rSCAN predicts that C3Si (P-4m2) (+1% biaxial strain in the (001) plane) has a V/N of 8.1 Å³/atom.
LAK predicts that Ta₂Br (#12) has a N(E) within ~0.2 eV of E_F of 0.713 states/eV per atom and an average v_F of 3.929 10⁵ m/s.